bare TiN(100) surface, surface Ti atom (bonded to 5 N, and to N of the adsorbate; 0.1 Å below the adsorbate-free surface's top heavy atom) beside intact adsorbed imidazole, coverage 0.86 per nm² by RPBE ΔSCF on r²SCAN+rVV10 geometries (remark: its lab check passed, but had no case like this; the hole is probably overscreened in this small cell) → titanium 2p3/2 core-electron binding energy shift (ΔCEBE) from the same level in the substrate 0.12 eV
clean (001) face of TiSi2 in the C54 structure, surface Ti atom (bonded to 8 Si, and to 5 C of the adsorbate; 0.5 Å above the adsorbate-free surface's top heavy atom) beside intact adsorbed CoCp2, coverage 0.64 per nm² by r²SCAN ΔSCF on r²SCAN+rVV10 geometries (remark: its lab check passed, but had no case like this; the thin slab distorts; the surface is metastable, as it has a lower form; partly dissociated, with a bond stretched by over 18%) → titanium 2p3/2 core-electron binding energy shift (ΔCEBE) from the same level in the substrate 1.04 eV, initial-state part of BE(Ti 2p3/2) − BE(substrate Ti 2p3/2) 1.41 eV, Ti 2p3/2 final-state shift vs. the substrate line -0.37 eV